Computed values

| crystal | symmetry | system | theory | remark | result |
|---|---|---|---|---|---|
| Pb2ZrTiO6 | I4/m | - | MACE-MPA-0 (machine-learned potential) | without LO-TO splitting | highest Γ-point phonon frequency 750 cm^-1 |
| trigonal ScInAl$_{2}$O$_{6}$ | P-3m1 | P = 3 GPa | HSE06 | - | calculated E$_{g}$ 4.7 eV |
| YScN2 | P4/mmm | - | LDA | doubtful | modulus of rigidity (Hill average) 149.6 GPa; Young's modulus E in the Hill approximation 358.7 GPa; elastic modulus C$_{11}$ 394.8 GPa; elastic modulus C$_{12}$ 103.9 GPa; elastic modulus C$_{13}$ 95.51 GPa; elastic modulus C$_{33}$ 409.7 GPa |
| trigonal ordered Ga$_{0.5}$Al$_{0.5}$As | P3m1 | - | PBEsol | - | minimum optical phonon frequency ω$_{min}$ at the Γ point (imaginary modes negative) 61.53 cm^-1 |
| tetragonal RhHgPb$_{4}$ | I422 | uniaxial [100] strain of +1.5% | PBEsol | - | average DOS within approximately ±0.2 eV of the Fermi level 0.583 states/eV per atom |
| Ti2GeSi3 | C222 | -0.75% uniaxial strain along [001] | PBE | doubtful: the average over energy may be far from the value at the Fermi level itself, and can even change the other way | average DOS within approximately ±0.4 eV of the Fermi level 0.358 states/eV per atom |
| TiSiO4 | Cmmm | - | PBEsol | - | hole effective mass m$_{h}$* harmonically averaged over directions 1.752 m0; modulus of rigidity (Hill average) 149.7 GPa; Young's modulus E in the Hill approximation 375.9 GPa; Poisson's ratio (Hill) 0.256; isotropic aggregate V$_{P}$ 10.36 km/s |
| cubic K$_{2}$AgCoF$_{6}$ | Fm-3m | - | MACE-MPA-0 (machine-learned potential) | - | atomic volume 16 Å³ per atom |